compound, space group, system, functional, remark, result
TaRhSi, Pnma, -, r2SCAN+D3(BJ), -, DOS within ~0.4 eV of E_F 0.291 states/eV per atom
Nb2RhS6, -, "neutral V_Rh defect in a sheet, 45-site supercell", GGA-PBEsol, -, DOS within ~0.4 eV of E_F 0.442 states/eV per atom
HfZrNbN3, P-6m2, "Ti_Hf defect, 1 out of 8", GGA-PBEsol, -, DOS within ~0.4 eV of E_F 0.265 states/eV per atom
Ca2RuZn3, R-3m, -, optB86b-vdW, -, DOS within ~0.4 eV of E_F 0.522 states/eV per atom
orthorhombic PtSi, Pnma, -, rVV10, -, DOS within ~0.4 eV of E_F 0.257 states/eV per atom
TaCu3, P4/mmm, -, DFT-LDA, -, DOS within ~0.4 eV of E_F 0.605 states/eV per atom
RuIr6Ni, P4/mmm, "neutral V_Ir defect (next to 8 Ir and 4 Ni), 32-site supercell", vdW-DF-cx, -, DOS within ~0.4 eV of E_F 1.141 states/eV per atom
CoCuIn2, P6/mmm, "Mg_In defect (next to 6 Cu), 1 out of 18", GGA-PBEsol, -, DOS within ~0.4 eV of E_F 0.712 states/eV per atom; spin polarization near the Fermi level -50.57 %; total spin magnetic moment of the cell 9.175 Bohr magnetons; largest local spin magnetic moment μ_spin 1.061 Bohr magnetons
Mg5Ag4Cu, P4/mmm, -, GGA-PBEsol, -, DOS within ~0.4 eV of E_F 0.277 states/eV per atom
Y2Ir3Si5, C2/c, -, GGA-PBEsol, -, DOS within ~0.4 eV of E_F 0.361 states/eV per atom
A15 Nb3Ir, -, "Li_Ir defect, 1 out of 8", HISS, -, DOS within ~0.4 eV of E_F 0.490 states/eV per atom
Ti5Mo3, Pmm2, -, r2SCAN+SOC, -, DOS within ~0.4 eV of E_F 1.346 states/eV per atom
γ-MoC, P-6m2, "Bi_Mo defect, 1 out of 18", HSE, -, DOS within ~0.4 eV of E_F 0.187 states/eV per atom
Co3Zn2Ge2, R-3m, "Pd_Co defect (11-fold site), 1 out of 12", r2SCAN+rVV10, -, DOS within ~0.4 eV of E_F 0.589 states/eV per atom
magnetite (Fe3O4), -, "C_O defect, 1 out of 16", r²SCAN, -, DOS within ~0.4 eV of E_F 0.422 states/eV per atom; spin polarization near the Fermi level -98.25 %; total spin magnetic moment of the cell 52 Bohr magnetons; largest local spin magnetic moment μ_spin 3.985 Bohr magnetons
Zr5Ni4Al, P4/m, "Nb_Zr defect (4-fold site), 1 out of 15", HSE, -, DOS within ~0.4 eV of E_F 0.481 states/eV per atom
Ba2SbTe5, I4mm, "Sn substituting for Sb, 1 in 4", optB88-vdW, -, DOS within ~0.4 eV of E_F 0.261 states/eV per atom
Y8GaAl2, P-1, "neutral Al vacancy, 33-atom cell", GGA-PBEsol, -, DOS within ~0.4 eV of E_F 1.150 states/eV per atom
BaAu3Si, I4mm, "Zn substituting for Au (9-fold site), 1 in 15", HISS, -, DOS within ~0.4 eV of E_F 0.306 states/eV per atom
Fe2CoPtB2, Fmm2, -, HSE, -, DOS within ~0.4 eV of E_F 0.294 states/eV per atom; spin polarization near the Fermi level -38.70 %; largest local spin magnetic moment μ_spin 2.849 Bohr magnetons
NbNi2Sn, Fm-3m, -, HISS, -, DOS within ~0.4 eV of E_F 0.338 states/eV per atom
tetragonal Cr2B, -, "S_B defect, 1 out of 8", HISS, -, DOS within ~0.4 eV of E_F 0.444 states/eV per atom
NiCo2S4, Fd-3m, "neutral S_Ni defect, 28-site supercell", r²SCAN, -, DOS within ~0.4 eV of E_F 0.545 states/eV per atom
NiIn4, R-3m, -, HSE, -, DOS within ~0.4 eV of E_F 0.378 states/eV per atom
1T'-TaTe2, C2/m, -, SOGGA, doubtful: a reported test of magnetic order or of stability may not show what is said of it, DOS within ~0.4 eV of E_F 0.403 states/eV per atom
Sr3CaZn2, P4/mmm, "neutral N_i defect, 24-site supercell", HSE, -, DOS within ~0.4 eV of E_F 0.630 states/eV per atom
L12 TaRh3, -, "vanadium incorporated on the rhodium sublattice, 1 out of 24", rMS-RPBEl, -, DOS within ~0.4 eV of E_F 0.534 states/eV per atom; spin polarization near the Fermi level 2.61 %; total spin magnetic moment of the cell 1.065 Bohr magnetons; largest local spin magnetic moment μ_spin 0.964 Bohr magnetons
In3S4, I41/amd, "W_In defect (6-fold site), 1 out of 12", GGA-PBEsol, -, DOS within ~0.4 eV of E_F 0.288 states/eV per atom
Sn3Si4C3, P1, "Ge_C defect (site 3 of 3), 1 out of 9", AM05, -, DOS within ~0.4 eV of E_F 0.166 states/eV per atom
TaMo2Se2Te4, P3m1, "neutral V_Te defect (site 4 of 4), 36-site supercell", r2SCAN+rVV10, "doubtful: the cells may differ in a second way, such as a distortion that only some of them made, so their differences needn't come from the stated change", DOS within ~0.4 eV of E_F 0.398 states/eV per atom
A15 Nb3Ge, Pm-3n, "Mg substituting for Nb, 8.33% Mg", GGA-PBEsol, -, DOS within ~0.4 eV of E_F 0.829 states/eV per atom
Ga5N4P, R3m, "neutral Ga vacancy (site 2 of 5), 30-atom cell", GGA-PBEsol, -, DOS within ~0.4 eV of E_F 0.266 states/eV per atom